Calculated properties

According to B2GP-PLYP-D3(BJ)//ωB97X-D3(BJ), the gas-phase dissociative ionization e⁻ + Co(MeCp)(CO)2 → Co(MeCp)(CO)⁺ + CO + 2 e⁻ (remark: not checked against measurements; the double hybrid and the other functionals disagree; a ground state's spin is unsure) has a thermochemical threshold Eth(0 K) of 10.30 eV. According to DFT-HSE06, B on Y's site in YAG (Y3Al5O12) in Ia-3d (remark: the carriers may be the host's own; a charge may not be stable; the host's gap may be too narrow) has a charge-state transition level (0/2-) referenced to the VBM of 5.97 eV and a charge-state transition level (0/2-) under the CBM of 0.32 eV. At the PBE0-D3(BJ)//ωB97X-D3(BJ) level, the gas-phase dissociation Mo(MeCp) → Mo + MeCp (remark: not checked against measurements) shows a bond strength (BDE, 0 K) of 2.08 eV. At the rev-vdW-DF2 level, C2H5-covered Ni(111) (in-plane cell area 0.85 nm²) (remark: not checked against measurements) shows an average formation energy per adsorbate at a coverage of 1.2 nm⁻², relative to gas-phase CH4 and H2 of 1.07 eV, an average formation energy per adsorbate at a coverage of 2.4 nm⁻², relative to gas-phase CH4 and H2 of 1.09 eV, an average formation energy per adsorbate at a coverage of 3.5 nm⁻², relative to gas-phase CH4 and H2 of 1.11 eV, an average formation energy per adsorbate at a coverage of 4.7 nm⁻², relative to gas-phase CH4 and H2 of 1.13 eV, an average formation energy per adsorbate at a coverage of 5.9 nm⁻², relative to gas-phase CH4 and H2 of 1.27 eV and an average formation energy per adsorbate at a coverage of 7.1 nm⁻², relative to gas-phase CH4 and H2 of 1.38 eV. According to r2SCAN+rVV10, the Pt/o-Hf0.5Zr0.5O2/Pt stack in short circuit ((001)-oriented Pca2_1 film, (111)-oriented metal) (8 cation planes thick, ordered alloy, fcc Pt strained to fit the film, abrupt single-domain model, polarization counted from cubic fluorite, polarized from bottom to top, with one O moved from the film's outermost layer into the electrode at the bottom interface, one per 53 Å², neutral cell, planes counted from the interface that the polarization points away from) (remark: not checked against measurements; the electrode is strained by up to 5.7%; an electrode reconstructed) has a local density of states at the Fermi energy in cation plane 7 of 0.0053 per eV per cation and a local density of states at the Fermi energy in cation plane 8 of 0.044 per eV per cation. At the r2SCAN+rVV10 level, a Br atom (bonded to Hf) of intact adsorbed HfBr4 on O-precovered Ru(0001) (0.25 ML, hcp sites, 2×2) (adsorbate coverage of 0.99 per nm²) (remark: partly dissociated, with a bond stretched by over 18%; a bond of the surface opens) shows a bromine–hafnium bond length of 2.49 Å and a perpendicular height above the outermost heavy atom of the adsorbate-free substrate of 3.8 Å. According to PBE0-D3(BJ)//ωB97X-D3(BJ), the gas-phase dissociative electron attachment e⁻ + MoCpH(CO) → MoH(CO) + Cp⁻ (remark: not checked against measurements) has a thermochemical threshold Eth(0 K) of 2.16 eV. At the DFT-r2SCAN level, Mo at the Σ7 (321)[-111] symmetric tilt grain boundary in fcc Rh (substituting for Rh 0.5 Å from the boundary plane, one solute atom per 0.81 nm²) (remark: this method missed its lab check) shows a dopant or impurity segregation energy, bulk Rh substitutional site as zero (negative if trapped) of 0.08 eV. At the r2SCAN ΔSCF on r2SCAN+rVV10 geometries level, a C atom (bonded to 3 H and C) of intact adsorbed EtSH on fluorinated (-111) face of monoclinic-phase HfO2 carrying 18.3 fluorine atoms per square nanometer (adsorbate coverage of 0.76 per nm²) (remark: not checked against measurements; the surface is metastable, as it has a lower form; a bond of the surface opens) shows a C 1s binding energy shift relative to C bonded to 3 H and C in gas-phase ethanethiol of 0.14 eV, an initial-state part of the C 1s shift (relative to C bonded to 3 H and C in gaseous EtSH) of 1.05 eV and a final-state (screening) part of the C 1s shift (relative to C bonded to 3 H and C in gaseous EtSH) of -0.91 eV. At the HSE06 on r2SCAN geometries level, an O vacancy holding one H (charge 0; as H on metal; the missing O was bonded to 2 In and 1 Ga; nearest metals In at 1.9 Å, Ga at 2.0 Å, In at 2.2 Å, Zn at 3.9 Å and Zn at 3.9 Å) in amorphous InGaZnO4 of low density (5.53 g/cm³) (remark: not checked against measurements; a learned potential made the glass; this form is never the stable one in HSE06) shows an RMS field spread σB of the whole In, Ga and H EPR hyperfine pattern about its center of gravity of 326.2 mT, a root-mean-square width of the entire electron spin resonance spectrum arising from indium, gallium and hydrogen hyperfine interactions (neglecting the nucleus that broadens it most) of 189.3 mT and a spin PR (fraction of the ~170-atom supercell) of 0.047. At the r2SCAN+rVV10 level, one Ne atom in non-crystalline SiCN hydrogenated to 21 at.% H (cell formula Si46N32C26H28) (at the diffusion bottleneck of one supercell, ring containing 11 Si, 5 C and 6 N, centred 1.83 Å from the nearest atom of the undistorted network, closest approach Ne···H 1.97 Å) (remark: not checked against measurements; the glass is a bond-switching model) shows an activation energy for permeation, from the gas phase to the top of the easiest path through the glass of 0.24 eV, a diffusion activation energy ED (maximum along the most favourable pathway through the glass, measured from the most stable site) of 0.39 eV and a ΔE_ZPE for the barrier to permeation of 0.02 eV. According to r2SCAN with semicore states, an In atom (bonded to 5 O at 2.09 to 2.36 Å) in amorphous In-Ga-Zn oxide (In:Ga:Zn = 3:1:2) (defect-free, quenched sample 4) (remark: such values missed their lab check, which had only other elements; a learned potential made the glass) has a quadrupole coupling constant C_Q of ¹¹⁵In of -262 MHz. According to B2GP-PLYP-D3(BJ)//ωB97X-D3(BJ), the gas-phase dissociative electron attachment e⁻ + Mo(C2H4)(CO) → Mo(CO)⁻ + C2H4 (remark: not checked against measurements; a ground state's spin is unsure) has a thermochemical threshold Eth(0 K) of 0.90 eV. At the ωB97X-D3(BJ) level, gaseous AlCl2(OEt) (name: dichloro(ethoxo)aluminium) shows a shortest central atom–ligand distance d(Al–Cl) of 2.070 Å, a maximum Al–Cl distance (central atom to ligand) of 2.080 Å, a distance between Al and O of 1.670 Å, a θ(Cl–Al–Cl) of 120 deg and an angle Cl-Al-O of 120 deg. At the r2SCAN+rVV10 level, the reaction Si-O + NH3 → Si-NH2 + H-O of one molecule with one Si-O bond in amorphous Si36O75H6 cell representing SiO2 with one OH per six silicon atoms (saddle-point geometry for one typical bond, originally r(Si–O) = 1.62 Å, θ(Si–O–Si) = 137°, CN(attacked Si) = 4 O, CN(leaving O) = 2 Si) (remark: the glass is a bond-switching model) shows an attacked-Si Bader charge of 3.23 e, a leaving O Bader charge of -1.54 e, a Bader charge on the N atom of the molecule of -1.52 e and a Bader charge q(H) of the transferred atom of 0.55 e. According to B2GP-PLYP-D3(BJ)//ωB97X-D3(BJ), the dissociation of SiOFBr into SiFBr and O in the gas phase (remark: not checked against measurements) has a bond strength (BDE, 0 K) of 5.41 eV. At the transition-state theory on r2SCAN+rVV10 level, the reaction Ru(tmm)(CO)3 → Ru(CO)3* + tmm* (Ru(tmm)(CO)3 = tricarbonyl(trimethylenemethane)ruthenium) on bare tungsten(110) (10 Pa gas pressure, 1.13 nm² cell) (remark: this method missed its lab check on sticking probabilities; a higher saddle may lie on the way; the adsorbed molecule has a nearly broken bond; the product can fall back, so it assumes a further step that takes 1 s; with estimated vibrations) shows a log₁₀ of the net reaction rate per surface site (s⁻¹) at 150 °C, side reactions ignored of 0.8, a log₁₀ of the net reaction rate per surface site (s⁻¹) at 250 °C, side reactions ignored of 2.9, a log₁₀ of the net reaction rate per surface site (s⁻¹) at 350 °C, side reactions ignored of 2.6 and a log₁₀ of the net reaction rate per surface site (s⁻¹) at 450 °C, side reactions ignored of 2.3. At the rev-vdW-DF2 level, the reaction Ta(CH3O)5(g) + 3 Al(CH3)3(g) → Al3Ta(s) + 3/2 CH3OH(g) + 7/2 CO(g) + 9 CH4(g) (remark: this method missed its lab check, putting depositions too far uphill) shows a ΔE_rxn (electronic) of 2.09 eV, a thermodynamic driving force as ΔG of reaction at 200 °C, each gas at 1 bar of -3.65 eV, a thermodynamic driving force as ΔG of reaction at 300 °C, each gas at 1 bar of -4.76 eV and a thermodynamic driving force as ΔG of reaction at 400 °C, each gas at 1 bar of -5.84 eV. At the r2SCAN+rVV10//rev-vdW-DF2 level, SiH4* on Si-terminated C54-TiSi2(111) with 4.4 preadsorbed CH3CH(CH3)O* per nm² (in-plane cell area 1.36 nm²) (remark: the same calculation in rev-vdW-DF2 missed its lab check on clean surfaces; the surface itself rearranges; the layer rearranges into a lower form than its reference; an adsorbed state may be short-lived; it may split as it lands; a pose with a barely broken bond is lower; the search may have missed a lower arrangement of the layer) shows a shift in adsorption energy vs. the clean surface (positive if weaker) of 0.05 eV. At the r2SCAN + transition-state theory level, interstitial H in non-crystalline In-Zn oxide of metal ratio In:Zn = 1:5 (realization no. 5 of the 150-atom cell) (remark: a learned potential made the glass; not checked against measurements) shows a D(H⁺)/D(D⁺) at 100 °C of 1.2, a D(H⁺)/D(D⁺) at 200 °C of 1.3, a D(H⁺)/D(D⁺) at 300 °C of 1.3 and a D(H⁺)/D(D⁺) at 400 °C of 1.3. According to PBEsol on r2SCAN geometries, the model's only Mo atom bonded to 13 Mo in the electrode in a stack of a-Al2O3 between two Mo(110) contacts (6.2 extra O/nm²) (remark: atoms' shifts narrowly missed their lab check; one small model of the interface; the stack has a lower, rebuilt form) has a frozen-orbital (initial-state) Mo 3d binding-energy shift w.r.t. the average in the interior of the electrode of 0.01 eV. According to CCSD(T)//PBE0-D3(BJ), the gas-phase reaction Al(NMe2)3 + NH3 → Al(NH2)(NMe2)2 + HNMe2 (remark: not checked against measurements; the saddle lies below the separated products; the reactants first form a complex; the barrier from the reactants' complex may be much higher) has a ΔH^‡ at 298 K for one step, referenced to isolated reactants of -22.4 kJ mol⁻¹. At the r2SCAN ΔSCF level, a Se substitutional next to an interstitial O atom in diamond cubic silicon (charge +2, atom: O with 2 Si at 1.60 to 1.64 Å, part of the defect) (remark: such values missed their lab check; one k-point can split like atoms by about 0.3 eV) shows an O 1s BE shift referenced to the O_i defect with charge 0 of 0.98 eV, an initial-state component of the O 1s XPS chemical shift, referenced to the oxygen interstitial in the 0 charge state of 0.98 eV and a final-state screening term in ΔEB(O 1s) relative to O_i(q = 0) of 0.00 eV. According to HSE06-D3(BJ)//r2SCAN+rVV10, the reaction Cu* + 2 Cl* + 2 THF(g) → Cu vacancy + CuCl2(THF)2(g) at a top Cu atom (originally bonded to 4 Cl) on CuCl2 (001) surface (surface area of 1.67 nm² per cell) (remark: not checked against measurements; a lower magnetic state may exist; its electronic state is in doubt) has an energy change of the overall reaction per etched atom of 2.11 eV. According to DFT-HSE06, an interstitial Si atom in ferroelectric orthorhombic zirconium dioxide (remark: a lower state may be missing; the host's gap may be too narrow; this method missed its lab check) has a charge-state transition level (4+/2+) referenced to the VBM of 4.07 eV and a charge-state transition level (4+/2+) under the CBM of 1.46 eV. According to DFT-PBEsol, Mg-doped polar orthorhombic ZrO2 (Pca2₁) with Mg on 3.12% of cation sites and charge-compensating vacancies on 1.56% of O sites ((111) film with εxx = εyy = +1% in the film plane, one Zr31MgO63 SQS supercell, homogeneous reversal, former spacer layers carrying the polarization afterwards and former polar layers acting as spacers) (remark: not checked against measurements) has a barrier height for polarization switching of 37.5 meV per formula unit, an E_reversed − E_initial (dopants fixed in place) of 16.6 meV per formula unit and a Ps along c (ΔP/2) of 47.9 μC/cm². According to binary-encounter-Bethe (BEB) theory on Hartree-Fock orbitals with an ωB97M-V threshold, gaseous CFClBr2 (name: dibromochlorofluoromethane) (remark: not checked against measurements) has a Maxwellian-averaged ionization rate coefficient at an electron temperature of 2 eV of 2.3e-16 m³/s, a Maxwellian-averaged ionization rate coefficient at an electron temperature of 3 eV of 2.2e-15 m³/s, a Maxwellian-averaged ionization rate coefficient at an electron temperature of 5 eV of 1.6e-14 m³/s and a Maxwellian-averaged ionization rate coefficient at an electron temperature of 10 eV of 8.5e-14 m³/s. At the DFT-HSE06 level, Al on Ti's site in anatase TiO2 in I41/amd (remark: the carriers may be the host's own; a charge may not be stable; the host's gap is unsure; not checked against measurements) shows a charge-state transition level (3+/2+) referenced to the VBM of 0.83 eV and a charge-state transition level (3+/2+) under the CBM of 2.85 eV. According to HSE06+rVV10 on r2SCAN+rVV10 geometries, one Li adatom on free-standing monolayer 1H-MoS2 with two S vacancies, one per face at the closest possible separation, under 4% biaxial tensile strain (landing site, 79 atoms in the sheet supercell) has a HOMO level, with the atom-side vacuum level as zero of -5.81 eV and an ε_LUMO relative to E_vac on the atom's side of -4.66 eV. At the HSE06 on r2SCAN+rVV10 geometries level, rock-salt GaN co-doped with 8.33 at.% Li and 8.33 at.% Nb (cation basis) (zero stress, one Ga40Li4Nb4N48 special quasirandom structure (SQS)) (remark: the same calculation in r2SCAN+rVV10 missed its lab check) shows an energy difference from the wurtzite phase, E − E_wurtzite of 601.4 meV per formula unit. According to rev-vdW-DF2//r2SCAN+rVV10, the reaction Zn* + 2 HCl(g) + 2 PEt3(g) → Zn vacancy holding 2 H + ZnCl2(PEt3)2(g) at a top Zn atom (originally bonded to 3 O) on adsorbate-free wurtzite ZnO(10-10) (surface area of 1.34 nm² per cell) (remark: not checked against measurements) has an energy change of the overall reaction per etched atom of -3.35 eV. According to DFT-r2SCAN, C at a vacancy trap on the Ni sublattice of nickel monoaluminide in Pm-3m, #221 (C adjacent to 1 Ni and 4 Al) has a C vibrational energy ħω (lowest of three modes, frozen host lattice) of 51 meV, an energy quantum of the second-highest of the three localised carbon vibrations with the host held fixed of 76 meV and a highest vibrational mode energy ħω of C (host atoms fixed) of 76 meV.